* Zn2GeS4 (space group I-42m, #121): a fit to the RPA's screening (on r2SCAN's bands) range-separation parameter μ 1.27 Å⁻¹
* Ca2ZnO3 (space group Cmc2_1, #36): a fit to the RPA's screening (on r2SCAN's bands) range-separation parameter μ 1.36 Å⁻¹
* CdAlSbTe (space group Pca2_1, #29): a fit to the RPA's screening (on r2SCAN's bands) range-separation parameter μ 1.12 Å⁻¹
* barium yttrium oxide (space group Pnma, #62): a fit to the RPA's screening (on r2SCAN's bands) range-separation parameter μ 1.40 Å⁻¹
* La2CuInSe5 (space group Pnma): a fit to the RPA's screening (on r2SCAN's bands) range-separation parameter μ 1.26 Å⁻¹
* CaMg2N2 (space group P-3m1): a fit to the RPA's screening (on r2SCAN's bands) range-separation parameter μ 1.32 Å⁻¹
* MgGeAs2 (space group I-42d): a fit to the RPA's screening (on r2SCAN's bands) range-separation parameter μ 1.14 Å⁻¹
* CdGa4Sb4Se (space group R3m, #160): a fit to the RPA's screening (on r2SCAN's bands) range-separation parameter μ 1.14 Å⁻¹
* orthorhombic antimony trisulfide: a fit to the RPA's screening (on r2SCAN's bands) range-separation parameter μ 1.23 Å⁻¹
* ordered Cd0.2Zn0.8O (space group I-4m2, #119): a fit to the RPA's screening (on r2SCAN's bands) range-separation parameter μ 1.35 Å⁻¹
* sp-beryllium phosphorus nitride: a fit to the RPA's screening (on r2SCAN's bands) range-separation parameter μ 1.58 Å⁻¹
* AlGeTe (space group R-3m): a fit to the RPA's screening (on r2SCAN's bands) range-separation parameter μ 1.14 Å⁻¹